Simulation summary

Interstitial hydrogen neighboring interstitial oxygen (H_i–O_i) in monoclinic HfO2 [P2_1/c] (total magnetic moment 1 μB for q = -2 and 0 μB for q = -3, metastable configuration at q = -2) was studied in DD-r²SCAN + one-dimensional multiphonon theory with HSE06 coupling (remark: one charge is never the lowest (negative U); the pair isn't bound at some charges; the host also self-traps holes; from an extrapolated curve; other routes probably dominate; such values missed their lab check badly, and real capture can be far faster), where its direct multiphonon hole capture cross-section at room temperature, charge state -3 equals 2e-20 cm².